Task: estimate the r2SCAN result for tetragonal Hf2RhSi2 (hafnium rhodium silicide) in P4/mbm.
Answer: average volume per atom 16.1 Å3/atom

Q: What does r²SCAN+U shifted to the HSE06 gap give for monoclinic KCr3O8 (potassium chromium oxide) in C2/m?
A: The refractive index n for 589 nm light polarised at 17° to the c axis is 2.17, the 589 nm refractive index along an indicatrix axis inclined at 24° to a is 2.23 and the refractive index at 589 nm nearly normal to the ac plane is 2.26.

Task: estimate the r²SCAN shifted to the HSE06 gap result for trigonal NaMgNiIO6 in P312.
Answer: n(0) 1.77, high-frequency relative permittivity 3.12, n(589 nm) 1.79, long-wavelength refractive-index anisotropy 0.004, Δn at 589 nm 0.002 and Abbe number V_d 41

Task: estimate the r2SCAN result for Tl2CdCl2F2 in I4/mmm.
Answer: valence-band hole effective mass within the ab plane 0.62 m_e and m_h* along c 18 m_e